r2SCAN ΔSCF on HSE06 geometries predicts that an O atom (bonded to 1 Ga at 1.78 Å and 2 Zn at 1.95 to 1.96 Å; 4.0 Å from the defect's centre; 1.3 Å into the amorphous InGaZnO4 from the interface) at an O vacancy with added N (charge +2; spin moment 1 μB; 2.6 Å into the amorphous InGaZnO4 from the interface) in a stack of non-crystalline Al2O3 layer over a non-crystalline InGaZnO4 underlayer (remark: atoms' shifts narrowly missed their lab check; one small model of the interface; the mean of any spin-split line; includes a wider rearrangement of the stack; atoms move off their sites) has a change in the same atom's O 1s binding energy on introducing the defect of 1.12 eV. rev-vdW-DF2//r2SCAN+rVV10 gives the etch step (*Ge)(*Si)SiCl2 → the surface without it + SiCl2(g) (SiCl2 leaving; once the site has reacted with 1 Cl2) on (100)-(2×1) Si0.5Ge0.5 with one Cl on each dimer atom (1.22 nm² cell) (remark: not checked against measurements; includes the strain of a crowded layer; one random arrangement of the alloy) a reaction energy to the adsorbed products, before desorption of 1.19 eV. r2SCAN+rVV10 predicts that a surface Ir atom (bonded to 9 Ir, and to F of the adsorbate; level with the adsorbate-free surface's top heavy atom; one of 2 alike) beside intact adsorbed TiF4 on clean Ir(111) (coverage 0.98 per nm²) has a min. Ir-Ir bond distance of 2.67 Å, a d_max(Ir–Ir) of 2.79 Å and a d(Ir–F_ads) of 2.12 Å. DFT-PBEsol predicts that randomly placed Ti atoms on Si sites in TiSi2 (space group Cmcm) (3.0 per 100 lattice sites, or 5% of the Si sites) has an rms displacement u_rms of atoms from their lattice sites of 0.11 Å and a largest principal strain against the perfect crystal at equal volume (in any cell, uncertain by up to 2 points) of 1.3 %. r2SCAN + transition-state theory with a kT/h prefactor gives an O vacancy near the interface of amorphous HfO2 on amorphous In2O3 (0.5 Å into the amorphous In2O3 from interface 2, total charge +1, reaction: H in the O vacancy → the vacancy + H on a nearby anion) (remark: one path at one site in one model; the products have a lower arrangement; not checked against measurements) a common logarithm of the zero-point-corrected back-reaction rate in s⁻¹ at 125 °C of 7.2 and a common logarithm of the zero-point-corrected back-reaction rate in s⁻¹ at 400 °C of 9.8. a collision-limit estimate on ωB97M-V//PBE0-D3(BJ) with Lindemann falloff predicts that the gas-phase reaction Nb((CH3)3CN)(N(CH3)2)3 → Nb(CH3C(CH3)N)(N(CH3)2)3 + CH3 (remark: not checked against measurements) has a log10 of the upper limit to the rate constant in s⁻¹ at 300 °C in 100 Pa of N2 of -5.6. CCSD(T)//ωB97X-D3(BJ) predicts that the gas-phase dissociation Rh(MeCp) → Rh + MeCp (remark: not checked against measurements; a ground state's spin is unsure; an atom's spin-orbit lowering may be too small) has an energy required to break the bond at T = 0 K of 3.24 eV. DFT-r2SCAN gives an O atom (bonded to 2 In, 1 Ga and 1 Zn; 2.93 Å from the defect) at interstitial H (charge -1; as H on metal; nearest metals Zn at 1.6 Å, In at 1.9 Å, Zn at 2.9 Å, In at 3.1 Å and Ga at 3.2 Å) in amorphous InGaZnO4 quenched at 270 K/ps (remark: not checked against measurements; a learned potential made the glass; usually not the lowest form at this charge; without the cell's charged background, about 0.2 eV higher per unit of positive charge; with the core hole its sign may differ) an O 1s binding energy shift in the initial-state approximation, relative to the O mean in the pristine film of -0.05 eV and an O 1s binding energy shift in the initial-state approximation, relative to the same atom without the defect of -0.10 eV. RPBE//rev-vdW-DF2 predicts that CH2 adsorbed on Mo(110) precovered with 7.1 CH3 per nm² (1.12 nm² cell) (remark: the same calculation in rev-vdW-DF2 missed its lab check on clean surfaces; the layer rearranges into a higher form than its reference, and a lower one may exist) has an energy of formation from CH4(g) and H2(g) of 1.47 eV and an adsorption energy difference from the bare surface (positive if weaker) of 0.76 eV. PBE0-D3(BJ) gives the gas-phase reaction InH2(iBu) → InH3 + Me2C=CH2 (remark: not checked against measurements) a reaction enthalpy change, ΔH_rxn (298 K) of 91.7 kJ mol⁻¹ and an entropy of reaction at 298 K and 1 bar of 144 J/(mol K). DFT-r2SCAN gives the (V_O–In_Ga) defect complex in β-Ga2O3 (charge 0, on the O site with 3 Ga at 1.84 to 1.94 Å and the Ga site with 4 O at 1.84 to 1.87 Å, atom: Ga with 3 O at 1.86 to 1.91 Å and 1 In at 2.56 Å, 1.7 Å from the defect) a QTAIM atomic charge of Ga in the ground state of 1.40 e and a defect-induced change in the Bader charge on gallium of -0.51 e. DFT-HSE06 gives a vacant Si site near the boundary between SiO2 and a Si(110) substrate (4.7 Å into the Si from interface 1, at a site bonded to 4 Si) (remark: one site in one model; a nearby site is lower; a lower state of another sort isn't counted; this method missed its lab check) a disproportionation energy U_eff for 2 D^q → D^(q+1) + D^(q−1), q = +1 of 0.07 eV and a disproportionation energy U_eff for 2 D^q → D^(q+1) + D^(q−1), q = 0 of 0.91 eV. RPBE//rev-vdW-DF2 predicts that the reaction Ti(CH3)(NH3)Cp2* → Ti(CH3)(NH2)Cp2* + H* on N/Ti-terminated TiN(100) has an activation energy from the adsorbed reactant of 0.90 eV. B2GP-PLYP-D3(BJ)//ωB97X-D3(BJ) gives the gas-phase dissociative ionization e⁻ + Rh(hfac)(cod) → Rh(cod)⁺ + hfac + 2 e⁻ (cod: 1,5-cyclooctadiene, hfac: hexafluoroacetylacetonato) (remark: not checked against measurements) a thermodynamic threshold (T = 0 K) of 10.93 eV. rev-vdW-DF2 predicts that adsorbed CH3NH on silicon-terminated MoSi2(10-11) (hexagonal polymorph) has a shortest N-Si distance (adsorbate N, surface Si) of 1.84 Å, a shortest N-Mo distance (adsorbate N, surface Mo) of 2.31 Å, a length of the C–H bond in the adsorbed state of 1.10 Å, a length of the C–N bond in the adsorbed state of 1.48 Å and a length of the N–H bond in the adsorbed state of 1.03 Å. scalar-relativistic r2SCAN gives the Br + Sb system (two neutral atoms in free space) (lowest electronic state found, positive if the Sb end is positive) a dipole moment with the atoms 2.2 Å apart of 0.22 D and a dipole moment with the atoms 2.4 Å apart of 1.23 D. r2SCAN+rVV10 gives phosphorus on the boron site in freestanding monolayer h-BN (remark: depends on the cell's size; a lower bound, as the guest's own compounds aren't counted; not checked against measurements) a formation energy for q = 0, B-rich, with μ_P set by black P of 3.01 eV and a formation energy for q = 0, N-rich, with μ_P set by black P of 0.33 eV. DD-r2SCAN predicts that Li_Hf in monoclinic HfO2 (space group P21/c) (net spin 2 μB at charge +1 and 1 μB at charge 0) (remark: the same atoms are lower as another defect; the host also self-traps holes; from an extrapolated curve; such barriers missed their lab check, and real ones can be far lower) has a classical h⁺ capture barrier (CCD curve crossing, q_initial = 0) of 0.02 eV and a Marcus activation energy for hole capture by the defect in charge state 0 of 0.02 eV. harmonic transition-state theory on optB88-vdW//rev-vdW-DF2 gives cyclo[C(CH2CH3)(SiCl3)CHCHCHCH]* → cyclo[C(CH2CH3)(SiCl2)CHCHCHCH]* + Cl* on CsCl-type RuSi(110) with mixed Ru/Si termination (remark: the same calculation in rev-vdW-DF2 missed its lab check on barriers) a log10 of the forward rate constant in s⁻¹ at 200 °C of 4.4, a log10 of the forward rate constant in s⁻¹ at 300 °C of 5.7, a log10 of the forward rate constant in s⁻¹ at 400 °C of 6.6, a log10(k_rev/s⁻¹) at 300 °C, per site at unit coverages of -3.0 and a log10 of the reactive sticking coefficient at 300 °C of -5.9. r2SCAN with spin–orbit coupling + Boltzmann transport with a constant mean free path gives SrPb intermetallic (space group Cmcm) (r2SCAN structure, axes c < a < b) (remark: the same calculation in r2SCAN missed its lab check; so anisotropic that a polycrystal's value can lie far from the mean) a Hall carrier concentration n_H at 295 K (from the magnitude of the mean R_H) of 0.616 ×10²² cm⁻³ and a μ_Hall/ℓ (T = 295 K, MFP ℓ in nm) of 2.57 cm2/V·s. rev-vdW-DF2 on r2SCAN+rVV10 geometries gives one Kr atom in amorphous Si46N32C26H28 (SiCN:H, [H] = 21 at.%) (at one cell's bottleneck, in a ring of 8 Si, 4 C and 4 N atoms, centred 1.57 Å from the nearest atom of the undisturbed glass, closest contact Kr to H 2.20 Å) (remark: not checked against measurements; the glass is a bond-switching model) a permeation barrier (highest point on the lowest-barrier path through the glass, relative to the free gas) of 2.75 eV and a diffusion barrier (highest point on the lowest-barrier path through the glass, relative to the lowest-energy site) of 3.07 eV. TASK on r2SCAN geometries gives In2O3 (Ia-3) with Ge on 6.25% of the In sites (1.9×10²¹ cm⁻³) (periodic array of neutral dopants, site beside 6 O, at the undoped r2SCAN lattice, site symmetry -3, no spin-orbit coupling) (remark: not checked against measurements; another form is close in energy, and other methods may prefer it) an energy shift upon doping of the lowest component of the split valence band maximum of -0.080 eV, a spectral weight (SW) of the lowest of the levels split from the top of the valence band of 14 %, a change in energy with doping of the next-to-lowest level arising from valence band edge splitting of -0.020 eV and a weight of the second-lowest split VBM level in the spectral function of 71 %. r2SCAN+rVV10//rev-vdW-DF2 predicts that TaF5* + H* → TaF4* + HF* on Si-terminated TaSi2(10-12) (remark: the same calculation in rev-vdW-DF2 missed its lab check; the barrier may be too low, as DFT didn't follow the whole path) has an activation barrier with respect to the separately adsorbed reactants of 1.76 eV. DFT-r2SCAN gives 1/6[11-2](111) slip in GaAs (gallium arsenide) (space group F-43m) (in the glide set, under 2% compressive biaxial strain in the plane) (remark: not checked against measurements) an unstable SFE with out-of-plane relaxation only of 1436 mJ/m², a position of the unstable stacking fault as a fraction of the slip vector (normal relaxation only) of 0.5, an ideal shear strength (atoms relaxed only normal to the slip plane) of 20.83 GPa and a GSFE at full slip (normal relaxation only) of 39.0 mJ/m².